Computed values

At the DD-RSH-CAM level, a vacant silver site in Ag2In2Se3S (C2) shows an acceptor level (-/0) above Ev of 0.04 eV and an acceptor level (-/0) below Ec of 1.50 eV.

According to HSE06 hybrid DFT, sulfur incorporated on the oxygen sublattice in monoclinic HfO2 (P21/c) (Wyckoff 4e, x = 0.43, y = 0.17, z = 0.66) (remark: further charges may be stable) has a transition level (2+/4+) above Ev of 1.51 eV, a transition level (2+/4+) below Ec of 4.21 eV, a transition level (0/2+) above Ev of 2.05 eV, a transition level (0/2+) below Ec of 3.66 eV, a transition level (2-/0) above Ev of 5.59 eV and a transition level (2-/0) below Ec of 0.12 eV.

At the r2SCAN with HSE06 band edges level, silicon incorporated on the aluminum sublattice in ordered Ga0.75Al0.25N (Cm) (remark: further charges may be stable) shows a donor level (0/+) above Ev of 3.69 eV and a donor level (0/+) below Ec of 0.04 eV.

According to r2SCAN+rVV10 with HSE06 band edges, a molybdenum self-interstitial in rhombohedral MoS2 (remark: further charges may be stable) has a double donor level (+/2+) above Ev of 0.41 eV, a double donor level (+/2+) below Ec of 1.01 eV, a donor level (0/+) above Ev of 1.07 eV and a donor level (0/+) below Ec of 0.35 eV.

At the r2SCAN with HSE06 band edges level, a vacant zinc site in Hg2ZnS3 (Cmc21) (remark: further charges may be stable) shows a transition level (2+/4+) above Ev of 0.21 eV, a transition level (2+/4+) below Ec of 1.05 eV, a transition level (0/2+) above Ev of 0.58 eV, a transition level (0/2+) below Ec of 0.68 eV, a transition level (2-/0) above Ev of 0.76 eV and a transition level (2-/0) below Ec of 0.50 eV.

At the r2SCAN with HSE06 band edges level, a hafnium self-interstitial in ordered Hf0.5Zr0.5O2 (P21) (remark: further charges may be stable) shows a donor level (0/+) above Ev of 4.20 eV and a donor level (0/+) below Ec of 1.51 eV.

At the HSE06 hybrid DFT level, zirconium incorporated on the scandium sublattice in SrSc2S4 (Pnma) (4c site (0.08, 0.25, 0.9)) (remark: further charges may be stable) shows a donor level (0/+) above Ev of 2.15 eV and a donor level (0/+) below Ec of 0.18 eV.

According to HSE06 hybrid DFT, a phosphorus self-interstitial in ordered In0.5Al0.5P (I-42d) (remark: further charges may be stable) has a transition level (+/3+) above Ev of 0.11 eV, a transition level (+/3+) below Ec of 2.25 eV, a donor level (0/+) above Ev of 1.21 eV, a donor level (0/+) below Ec of 1.14 eV, an acceptor level (-/0) above Ev of 1.45 eV and an acceptor level (-/0) below Ec of 0.91 eV.

According to HSE06 hybrid DFT, hydrogen at an interstitial site in Mg2CdS3 (Fdd2) has a transition level (-/+) above Ev of 2.45 eV and a transition level (-/+) below Ec of 1.13 eV.

At the r2SCAN+rVV10 with HSE06 band edges level, a gallium-on-antimony antisite defect in 2H-GaSb (remark: further charges may be stable) shows a double acceptor level (2-/-) above Ev of 0.10 eV and a double acceptor level (2-/-) below Ec of 0.63 eV.

According to r2SCAN with HSE06 band edges, beryllium incorporated on the boron sublattice in high-temperature Y(BH4)3 has a transition level (-/+) above Ev of 3.90 eV and a transition level (-/+) below Ec of 1.99 eV.

At the r2SCAN with HSE06 band edges level, a vacant bismuth site in SrBi2O6 (P-31m) shows a triple donor level (2+/3+) above Ev of 1.03 eV and a triple donor level (2+/3+) below Ec of 1.74 eV.